Simulation summary

DD-RSH-CAM run on HfO2 in Pca21, Ca on Hf's site finished: charge-state transition level (0/2-) referenced to the VBM = 1.82 eV, charge-state transition level (0/2-) under the CBM = 5.28 eV